First-principles data

formula  space group  theory  remark  formation energy from the elements [eV per atom]
AgCuNiSn  Pmn21  DFT-PBE  -  0.01
Ag5In3Sb4  Pmm2  DFT-r2SCAN  doubtful: it includes the strain energy of another functional's geometry  0.09
NiVSbO6  Cc  r2SCAN+rVV10  not the ground state; doubtful: it includes the strain energy of another functional's geometry  -1.72
KNaTiF6  F-43m  DFT-PBE  -  -3.24
Pt5InPb  P4/mmm  PET-MAD-S 1.6 (machine-learned potential)  -  -0.27
Ag2SeS  R-3m  DFT-PBEsol  -  -0.01
ZnSnO3 (zinc tin trioxide)  C2/m  DFT-PBEsol  -  -1.64
Ag4OS  P-43m  MACE-MPA-0 (machine-learned potential)  -  -0.16
Ru3NiSi8  Cmmm  PW91  -  -0.25
TiPtSi4  Amm2  DFT-PBEsol  -  -0.31
Ni2SeTe  P-4m2  DFT-PBE  doubtful: it includes the strain energy of another functional's geometry  -0.10
Zr2RuNiSi2  R-3m  DFT (LDA)  -  -0.39
PtNiGe3  P3m1  DFT-PBEsol  -  -0.18
MnPtGe  P42/mmc  DFT-r2SCAN  -  -0.45
EuClI  Pnma  PBE+U  -  -2.39
Ba4Zr3HfO12  P4/mmm  DFT-PBEsol  -  -3.39